LiAcOBr2 in P4/nmm; r2SCAN shifted to the HSE06 gap; photon energy at which the direct absorption coefficient reaches 1 μm⁻¹: 5.86 eV; calculated onset–gap separation (E_onset − E_gap): 0.57 eV; photon energy at which the direct absorption coefficient reaches 10 μm⁻¹: 6.62 eV; optical absorption coefficient for vertical transitions at a wavelength of 589 nm: 0.00 per μm; limiting efficiency of a 0.5-micrometre-thick solar cell based on the direct absorption spectrum: 0.0 %
Sc3Re2Si4 in C2/c; r2SCAN meta-GGA; modulus of rigidity (G): 87.3 GPa; E: 220 GPa; ν: 0.26; crystallographic density D_x: 7.06 g/cm3; bulk modulus: 150 GPa; universal anisotropic index: 0.27
monoclinic Cs3BaP2O8 in C2/m, no. 12; HSE06 hybrid DFT; highest O on-site moment magnitude within atom-centered spheres: 0.27 μ_B
triclinic GaHg2NaCl4 in P1, no. 1; HSE06 hybrid DFT; calculated smallest direct gap: 3.15 eV; calculated band-gap energy (incl. SOC): 2.74 eV; calculated lowest direct bandgap including spin-orbit interaction: 3.04 eV
L12 HfAl3 in Pm-3m; r2SCAN meta-GGA; DOS(E_F) (with SOC): 0.41 per eV per atom; E_coh (SOC): 4.61 eV/atom
Na3LiPa2S6 in C2/m; r2SCAN shifted to the HSE06 gap; n(0): 2.17; ion-clamped dielectric constant: 4.69; refractive index at 589 nm: 2.34; optical anisotropy Δn in the long-wavelength limit: 0.120; 589 nm birefringence: 0.176; photon energy at which the direct absorption coefficient reaches 1 μm⁻¹: 2.17 eV
Pb2YNpO6 in P21/c; r2SCAN+U; atomic volume: 15.8 Å³/atom
tetragonal SnNi4Sr2As3 in P-4m2, no. 115; r2SCAN meta-GGA; worst-axis resistivity scaling figure of merit ρ_0 × λ: 24.4 ×10⁻¹⁶ Ω m²
monoclinic ZnMg2Ba2 in C2/c, no. 15; r2SCAN meta-GGA; average atomic basin volume of barium from Bader analysis: 35.8 Å3; average atomic basin volume of magnesium from Bader analysis: 27.4 Å3; average atomic basin volume of zinc from Bader analysis: 48.7 Å3
orthorhombic In4Ni2MgCa in Amm2, no. 38; r2SCAN meta-GGA; bulk modulus: 72 GPa
tetragonal Al2In2Ba in P4/nmm, no. 129; r2SCAN meta-GGA; atomic volume: 26.7 Å³/atom
β-sodium bisulfate; r2SCAN meta-GGA; energy separation between the two highest valence bands: 0.00 eV
monoclinic Ag9Zr in C2/m, no. 12; r2SCAN meta-GGA; C11: 154 GPa; C12: 102 GPa; C13: 73.8 GPa; C22: 132 GPa; C23: 95.5 GPa; C33: 148 GPa
monoclinic copper(I) selenide (Cu2Se) in C2/m, no. 12; r2SCAN+rVV10; ω_p: 2.25 eV; root mean square (RMS) electron velocity on the Fermi surface: 4.81 ×10⁵ m/s; electrical resistivity times electron MFP: 50.5 ×10⁻¹⁶ Ω m²; min. plasma freq.: 1.53 eV; ω_p,max: 2.55 eV; ρλ product along the best axis: 33.9 ×10⁻¹⁶ Ω m²
hexagonal Co6MoV in P-6m2, no. 187; r2SCAN meta-GGA; EFG V_zz (V): -0.95 ×10²¹ V/m²; η_Q(V): 0.00; V quadrupolar coupling magnitude: 1.19 MHz; maximum vanadium nuclear quadrupole resonance (NQR) frequency: 0.255 MHz; EFG V_zz (Mo): -2.51 ×10²¹ V/m²; η_Q(Mo): 0.00
monoclinic VFe3Zn2O8 in C2/m, no. 12; r2SCAN+U; shortest Zn–O bond length: 1.96 Å; shortest V–O bond length: 2.00 Å; shortest Fe–O bond length: 2.02 Å
ScRhGa2 in Cmcm; r2SCAN meta-GGA (remark: metallic, and in good metals electrons carry most of the heat); B/G: 3.90; longitudinal sound velocity: 4.81 km/s; transverse speed of sound: 2.10 km/s; mean sound velocity v_m: 2.37 km/s; Debye temperature: 278 K; κ_min: 0.77 W/(m K)
monoclinic Ti4PS5 in C2/m, no. 12; r2SCAN meta-GGA; D(E_F): 0.53 per eV per atom
trigonal NpTlNaF6 in P-31c, no. 163; r2SCAN+U; EFG V_zz (Na): 0.25 ×10²¹ V/m²; η_Q(Na): 0.00; Na quadrupolar coupling magnitude: 0.634 MHz; maximum sodium nuclear quadrupole resonance (NQR) frequency: 0.317 MHz; EFG V_zz (Tl): -0.72 ×10²¹ V/m²; η_Q(Tl): 0.00
La2NiRhSn4 in Amm2; r2SCAN meta-GGA; C11: 144 GPa; C12: 45.2 GPa; C13: 76.9 GPa; C22: 120 GPa; C23: 64.9 GPa; C33: 130 GPa
tetragonal CuPd6Co in P4/mmm, no. 123; r2SCAN meta-GGA; interband ε_2 at 3 eV: 10; interband ε_2 at 5 eV: 5.2
tetragonal Mn2LaSi2B in P4/mmm, no. 123; r2SCAN meta-GGA; B quadrupolar coupling magnitude: 1.36 MHz; maximum boron nuclear quadrupole resonance (NQR) frequency: 0.680 MHz
tetragonal NpNiNa2O6 in I4/mmm, no. 139; r2SCAN+U; conduction-band effective mass: 1.70 m_e
rhombohedral Np3CeCs3S8 in R-3m, no. 166; r2SCAN+rVV10; atomic volume: 31.8 Å³/atom
CaAu4As in F-43m; r2SCAN meta-GGA; D(E_F): 0.40 per eV per atom
hexagonal Co2Rb3H9 in P6_3/mmc, no. 194; HSE06 hybrid DFT; calculated smallest direct gap: 3.96 eV; calculated band-gap energy (incl. SOC): 3.94 eV
monoclinic Ga2CuCaBa2F14 in C2/c, no. 15; r2SCAN+U; Ga 4p PDOS per atom integrated over occupied states: 0.6; DOS-weighted average of E − E_VBM over occupied Ga 4p states: -3.94 eV; F 2p PDOS per atom integrated over occupied states: 5.7; DOS-weighted average of E − E_VBM over occupied F 2p states: -2.46 eV
trigonal SnPuAgCl6 in P-31c, no. 163; r2SCAN+U; valence band edge splitting ΔE_v between spin channels: 0.17 eV; E_CBM(opposite spin) − E_CBM: 1.35 eV
trigonal Tl2ZrAs2O8 in P-3, no. 147; r2SCAN meta-GGA; atomic volume: 18.0 Å³/atom
monoclinic Cr2MnSe6 in C2/m, no. 12; r2SCAN+rVV10; average net Bader charge per Mn atom: 1.12 e; average net Bader charge per Cr atom: 1.20 e; average net Bader charge per Se atom: -0.59 e
tetragonal Ga4Co9Ce in I4/mcm, no. 140; r2SCAN meta-GGA; PDOS(E_F) of cerium 5d orbitals per eV per atom of Ce: 0.52; PDOS(E_F) of cerium 4f orbitals per eV per atom of Ce: 2.75; PDOS(E_F) of cobalt 3d orbitals per eV per atom of Co: 0.96; PDOS(E_F) of gallium 4s orbitals per eV per atom of Ga: 0.033; PDOS(E_F) of gallium 4p orbitals per eV per atom of Ga: 0.36
orthorhombic Ga2Sc in Imma, no. 74; r2SCAN meta-GGA; D(E_F): 0.51 per eV per atom